Calculated properties

Crystal & Symmetry & Functional & Result \\
\hline
Ac & Fm-3m & r2SCAN meta-GGA & electronic density of states near the Fermi level (within about 0.2 eV) 1.882 states/eV per atom \\
BiSbSe3 & Pnma & r2SCAN meta-GGA & calculated electronic band gap 1.17 eV \\